DFT results

crystal & space group & measured & theory & remark & enthalpy of formation [eV atom⁻¹] \\
\hline
BeO & P42/mnm & BeO (P63mc): formation enthalpy = -599 kJ/mol (298 K) & SevenNet-l3i5 (machine-learned potential) & - & -2.74 \\
ordered Ge0.25Si0.75 & No. 11 & - & PBE & - & 0.03 \\
TaOs2Al & No. 225 & - & PBE & doubtful: it includes the strain energy of another functional's geometry & -0.54 \\
Mg3La3Tl2Ga & No. 174 & - & PET-OMat-S (machine-learned potential) & - & -0.41 \\